θ-TaN(0001), with a full layer of NH in the places of the next N, surface N atom (bonded to 6 Ta; 2.7 Å below the surface's top heavy atom; one of 12 alike) by r2SCAN ΔSCF on r2SCAN+rVV10 geometries (remark: its lab check passed, but had no case like this; an idealized termination; the slab is probably too thin, so it may be 0.4 eV off) -> N 1s BE (vs. EF, one-point calibration to experiment) 397.08 eV, N 1s CLS relative to the substrate component -0.82 eV, initial-state term of ΔEB(N 1s) relative to the substrate line -0.64 eV, screening component of the substrate-referenced nitrogen 1s binding-energy shift -0.18 eV
reaction CH2NH2* → CH2* + NH2* on Si/Ti-terminated C54-TiSi2(131) (axes a < b < c) by harmonic transition-state theory on r2SCAN+rVV10//rev-vdW-DF2 (remark: the same calculation in rev-vdW-DF2 missed its lab check on barriers) -> decadic logarithm of the forward rate coefficient in s⁻¹ at 200 °C 4.7, decadic logarithm of the forward rate coefficient in s⁻¹ at 300 °C 6.2, decadic logarithm of the forward rate coefficient in s⁻¹ at 400 °C 7.3, base-10 logarithm of the per-site reverse rate constant in s⁻¹ at 300 °C and unit coverages -2.2